DFT (PBEsol) run on N2TiZr (R-3m), neutral point defect Zr_Ti, 28-atom cell, from the pure elements (remark: doubtful: it includes the strain energy of another functional's geometry) finished: formation energy = -0.17 eV